tetragonal Ti5WRu4 (P4/mmm) was studied in DFT (PBEsol), where its lowest Γ-point phonon frequency excluding acoustic modes (imaginary reported as negative) equals 63.57 cm⁻¹.
Within WC, monoclinic Hf3ZrC2 (Pm) (+2% [010] uniaxial strain, lateral dimensions fixed) is found to have a mean density of states in a window of roughly ±0.2 eV centred on EF of 0.570 states/eV per atom.
Within DFT (PBEsol), rhombohedral Ga7N6Sb (R3m) is found to have a cell volume per atom of 13.4 Å^3/atom.
Within DFT (r2SCAN), tetragonal CeNi2P2 (I4/mmm) ((100) biaxial strain, ε = -0.8%) is found to have a c-axis lattice parameter of 9.252 Å, a ρ of 7.429 g/cm^3, a mean nearest-neighbour (NN) spacing of 2.414 Å, a minimum first-shell distance around P of 2.265 Å, a maximum distance from P to its first-shell neighbors of 2.332 Å and a lattice strain perpendicular to the (100) planes of 0.578 %.